Computed values

compound  space group  case  method  remark  top zone-centre optical mode [1/cm]
C$_{10}$H$_{16}$N$_{4}$O$_{4}$  P2$_{1}$/c  P = 1 GPa  HSE06+D3(BJ)  without LO-TO splitting  3277